Computed values

compound & symmetry & case & method & result \\
\hline
N3 Ta1 Zn2(100) surface & Cmc2$_{1}$ & d$_{slab}$ = 4.9 Å & HSE06 & E$_{vac}$ − E$_{CBM}$ 2.81 eV \\
As3 In4 P1 & R-3m & - & LDA & D(E) averaged from about 0.2 eV below to about 0.2 eV above E$_{F}$ 0.576 states/eV per atom \\